Simulation summary

Formula	Space group	Theory	Shortest Si–neighbor distance in the first coordination shell [angstrom]	Longest center-to-vertex distance in the Si coordination polyhedron [angstrom]
GeSi3	P2/m	HSE06	2.332	2.413